{"formula": "CaMg3", "sg": "P63/mmc", "case": "(10-11) surface, 11.8 Å film", "xc": "PBEsol", "DOS near EF (about ±0.2 eV) [states/eV per atom]": 0.671}
{"formula": "Zr₂ScN₃", "case": "slab model of the (101̄0) surface, about 11 Å thick ({211} on the underlying cubic axes)", "xc": "r2SCAN", "DOS near EF (about ±0.2 eV) [states/eV per atom]": 0.345}
{"formula": "Hf₃Si", "sg": "Pm3̄m", "case": "(1 1 1) face, 9.7 Å film", "xc": "r2SCAN+SOC", "DOS near EF (about ±0.2 eV) [states/eV per atom]": 0.953}
{"formula": "NiCu3Al3", "sg": "R3m", "case": "(11-20) surface, 4.0 Å film", "xc": "PBEsol", "DOS near EF (about ±0.2 eV) [states/eV per atom]": 0.627}
{"formula": "Pt3Pd2Zn4", "sg": "P-3m1", "case": "(10-11) surface, 10.1 Å film", "xc": "PBEsol", "DOS near EF (about ±0.2 eV) [states/eV per atom]": 0.360}
{"formula": "Ti2NbGe2", "sg": "P4/mbm", "case": "(100) surface, 13.6 Å film", "xc": "PBEsol", "DOS near EF (about ±0.2 eV) [states/eV per atom]": 0.790}
{"formula": "CuPd₂Mg₆", "sg": "P3̄m1", "xc": "r2SCAN", "DOS near EF (about ±0.2 eV) [states/eV per atom]": 0.344}
{"formula": "MoTa₄", "sg": "R3̄m", "case": "(0001) face, 14.1 Å film", "xc": "LDA", "DOS near EF (about ±0.2 eV) [states/eV per atom]": 1.256}
{"formula": "ZrNiSi2", "sg": "Cmcm", "case": "(001) surface, 7.6 Å film", "xc": "r2SCAN", "DOS near EF (about ±0.2 eV) [states/eV per atom]": 0.452}
{"formula": "AlRu₃Ta₄", "sg": "P4/mmm", "case": "(1 1 0) face, 8.5 Å film", "xc": "PBEsol", "remark": "doubtful", "DOS near EF (about ±0.2 eV) [states/eV per atom]": 0.580}
{"formula": "Au8AgZn6", "case": "(0001) film, about 11 Å thick (on the ordered crystal's own axes), with Ni for the outermost Au", "xc": "PBEsol", "DOS near EF (about ±0.2 eV) [states/eV per atom]": 0.493}
{"formula": "FeTaZr₂", "case": "slab model of the (110) surface, about 9 Å thick, with Mn for the outermost Fe", "xc": "HSEsol", "DOS near EF (about ±0.2 eV) [states/eV per atom]": 0.742}